monoclinic As1 Ge1 Se1 [C2/m] | r²SCAN+rVV10 | principal EFG component V_zz at the Ge site 4.29 ×10²¹ V/m² | Ge quadrupolar asymmetry parameter η_Q 0.70 | magnitude of e²qQ/h at the Ge site 20.3 MHz | highest nuclear quadrupole resonance frequency of germanium 3.25 MHz | principal EFG component V_zz at the As site -11.7 ×10²¹ V/m² | As quadrupolar asymmetry parameter η_Q 0.46
triclinic C24H32N10NiO10 [P-1] | r²SCAN+rVV10 | principal EFG component V_zz at the Ni site 4.53 ×10²¹ V/m² | Ni quadrupolar asymmetry parameter η_Q 0.32 | magnitude of e²qQ/h at the Ni site 17.8 MHz | highest nuclear quadrupole resonance frequency of nickel 9.03 MHz
Nb5PdPt4 [P4/mmm] | r2SCAN | principal EFG component V_zz at the Pd site -2.74 ×10²¹ V/m² | Pd quadrupolar asymmetry parameter η_Q 0.00 | magnitude of e²qQ/h at the Pd site 43.7 MHz | highest nuclear quadrupole resonance frequency of palladium 13.1 MHz
monoclinic Ba1 F6 Hg1 K2 [P2_1/c] | r2SCAN | principal EFG component V_zz at the K site 1.85 ×10²¹ V/m² | K quadrupolar asymmetry parameter η_Q 0.94 | magnitude of e²qQ/h at the K site 2.69 MHz | highest nuclear quadrupole resonance frequency of potassium 1.53 MHz | principal EFG component V_zz at the Ba site 5.18 ×10²¹ V/m² | Ba quadrupolar asymmetry parameter η_Q 0.18
MgIr2In4 [R-3m] | r2SCAN | principal EFG component V_zz at the Mg site -4.43 ×10²¹ V/m² | Mg quadrupolar asymmetry parameter η_Q 0.00 | magnitude of e²qQ/h at the Mg site 21.3 MHz | highest nuclear quadrupole resonance frequency of magnesium 6.39 MHz
orthorhombic C8H6Br3NO [Pca2_1] | r²SCAN+rVV10 | principal EFG component V_zz at the O site -14.3 ×10²¹ V/m² | O quadrupolar asymmetry parameter η_Q 0.30 | magnitude of e²qQ/h at the O site 8.86 MHz | highest nuclear quadrupole resonance frequency of oxygen 2.61 MHz | principal EFG component V_zz at the N site -6.99 ×10²¹ V/m² | N quadrupolar asymmetry parameter η_Q 0.41
rhombohedral As3 H4 Mn1 N1 S6 [R3] | r2SCAN | principal EFG component V_zz at the N site 0.063 ×10²¹ V/m² | N quadrupolar asymmetry parameter η_Q 0.01 | magnitude of e²qQ/h at the N site 0.031 MHz | highest nuclear quadrupole resonance frequency of nitrogen 0.024 MHz | principal EFG component V_zz at the Mn site 0.93 ×10²¹ V/m² | Mn quadrupolar asymmetry parameter η_Q 0.01
Cs2MnTe2 [Ibam] | r²SCAN+rVV10 | principal EFG component V_zz at the Cs site -3.14 ×10²¹ V/m² | Cs quadrupolar asymmetry parameter η_Q 0.34 | magnitude of e²qQ/h at the Cs site 0.261 MHz | highest nuclear quadrupole resonance frequency of cesium 0.055 MHz | principal EFG component V_zz at the Mn site -1.13 ×10²¹ V/m² | Mn quadrupolar asymmetry parameter η_Q 0.68
orthorhombic Al1 Cu4 Si1 [Cmcm] | r2SCAN | principal EFG component V_zz at the Al site -2.29 ×10²¹ V/m² | Al quadrupolar asymmetry parameter η_Q 0.04 | magnitude of e²qQ/h at the Al site 8.12 MHz | highest nuclear quadrupole resonance frequency of aluminum 2.44 MHz | principal EFG component V_zz at the Si site 2.14 ×10²¹ V/m² | Si quadrupolar asymmetry parameter η_Q 0.59
MgZn2N2 [P-3m1] | r2SCAN | principal EFG component V_zz at the Mg site 0.175 ×10²¹ V/m² | Mg quadrupolar asymmetry parameter η_Q 0.00 | magnitude of e²qQ/h at the Mg site 0.840 MHz | highest nuclear quadrupole resonance frequency of magnesium 0.252 MHz | principal EFG component V_zz at the Zn site 7.71 ×10²¹ V/m² | Zn quadrupolar asymmetry parameter η_Q 0.00
Y3Au7Sn3 [P63/m] | r2SCAN | principal EFG component V_zz at the Y site -5.74 ×10²¹ V/m² | Y quadrupolar asymmetry parameter η_Q 0.25
orthorhombic Ca1 Ge4 Ir2 Y1 [Immm] | r2SCAN | principal EFG component V_zz at the Ca site 1.07 ×10²¹ V/m² | Ca quadrupolar asymmetry parameter η_Q 0.78 | magnitude of e²qQ/h at the Ca site 1.06 MHz | highest nuclear quadrupole resonance frequency of calcium 0.212 MHz | principal EFG component V_zz at the Y site 7.72 ×10²¹ V/m² | Y quadrupolar asymmetry parameter η_Q 0.60
trigonal Br6 Cs1 Li1 Tc1 [P312] | r²SCAN+rVV10 | principal EFG component V_zz at the Br site 32.8 ×10²¹ V/m² | Br quadrupolar asymmetry parameter η_Q 0.14 | magnitude of e²qQ/h at the Br site 245 MHz | highest nuclear quadrupole resonance frequency of bromine 123 MHz
Ce2SnS5 [Pbam] | r2SCAN | principal EFG component V_zz at the Sn site 3.41 ×10²¹ V/m² | Sn quadrupolar asymmetry parameter η_Q 0.17
orthorhombic Ba3 Li2 Si2 [Pbcm] | r2SCAN | principal EFG component V_zz at the Li site 0.33 ×10²¹ V/m² | Li quadrupolar asymmetry parameter η_Q 0.04 | magnitude of e²qQ/h at the Li site 0.318 MHz | highest nuclear quadrupole resonance frequency of lithium 0.159 MHz
rhombohedral Fe1 Li2 O8 Rh3 [R-3m] | r²SCAN+U | principal EFG component V_zz at the Li site 0.05 ×10²¹ V/m² | Li quadrupolar asymmetry parameter η_Q 0.00 | magnitude of e²qQ/h at the Li site 0.051 MHz | highest nuclear quadrupole resonance frequency of lithium 0.026 MHz | principal EFG component V_zz at the Fe site 0.51 ×10²¹ V/m² | Fe quadrupolar asymmetry parameter η_Q 0.00